First-principles data

Cs2NaTaTe2Se2 [C2]; TM; volume 37.2 Å³/atom
WMnRuAl [F-43m]; SCAN; volume 13.2 Å³/atom